According to PBEsol + non-self-consistent spin-orbit coupling on rescaled r2SCAN geometries, an unsupported (0001) film with a thickness of 0.8 nm, made of MoP (molybdenum phosphide) [P6̄m2, hexagonal] (5 atomic planes, Mo termination on each side, ordered O adsorption on the top surface at 5.5 atoms nm⁻², [112̄0] transport at 300 K) (remark: not checked against measurements; for the clean film: functionals differ widely on its moments) has a ratio to the clean film's ballistic conductance (along the same crystal direction) of 0.600.

At the PBEsol on rescaled r2SCAN geometries level, an unsupported (001) film with a thickness of 0.84 nm, made of NiSi (nickel monosilicide) [Pnma, orthorhombic] (atomic layers: 12, termination: Si on Ni (both surfaces), as-cut outer layer spacing: 0.59 Å, adsorbate: Cl (ordered, top surface), coverage: 5.9 atoms/nm², temperature: 300 K, current direction: [010]) (remark: not checked against measurements; for the clean film: a slightly lower magnetic state may exist) shows a ratio to the clean film's ballistic conductance (along the same crystal direction) of 0.879.

According to RPBE on rescaled r2SCAN geometries, an unsupported (100) film with a thickness of 0.63 nm, made of Mo (molybdenum) [Im3̄m, cubic] (slab of 4 atomic layers, ordered H adlayer (10.1 atoms/nm²) on the top surface, 300 K, transport along [011]) (remark: not checked against measurements; for the clean film: functionals differ widely on its moments) has a ratio to the clean film's ballistic conductance (along the same crystal direction) of 0.859.

According to RPBE on rescaled r2SCAN geometries, a free-standing 1.76 nm thick (111) film of Rh [Fm-3m] (8 atomic layers, with 8 O atoms/nm² adsorbed in an ordered layer on the top face, 300 K, current along [10-1]) (remark: not checked against measurements; functionals differ widely on its moments; for the clean film: the relaxation wasn't fully converged) has a ratio to the clean film's ballistic conductance (along the same crystal direction) of 0.856.